r2SCAN meta-GGA run on CaHfPt (space group P4/nmm) finished: ρλ along the worst axis = 48.7 ×10⁻¹⁶ Ω m²
r2SCAN+U+rVV10 run on K2LiCrCl6 (space group P-3m1) finished: mean Bader charge on potassium atoms = 0.89 e, mean Bader charge on lithium atoms = 0.90 e, mean Bader charge on chromium atoms = 1.64 e, mean Bader charge on chlorine atoms = -0.72 e